Computed values

WC run on Ti3Mo3Au2 [R32, No. 155] (remark: doubtful: it includes the strain energy of another functional's geometry) finished: ΔH_f = -0.21 eV per atom
vdW-DF3-opt2 run on MoRu5Al4 [P4/mmm, No. 123] (remark: doubtful: it includes the strain energy of another functional's geometry) finished: ΔH_f = -0.52 eV per atom
RPA@r2SCAN run on NaTlS [P3m1] finished: ΔH_f = -0.83 eV per atom
HSE06 hybrid DFT run on YAgPb2S4 [P2/m, No. 10] finished: ΔH_f = -0.98 eV per atom
DFT (PBEsol) run on Mg2AsP7 [P1] finished: ΔH_f = -0.30 eV per atom
r2SCAN meta-GGA run on YAg2GaSi [Cmcm, No. 63] finished: ΔH_f = -0.42 eV per atom
DFT (PBEsol) run on CsRb2InBr4 [P2/m] finished: ΔH_f = -1.56 eV per atom
HSE06 hybrid DFT run on In2Bi [P63/mmc, No. 194] finished: ΔH_f = 0.01 eV per atom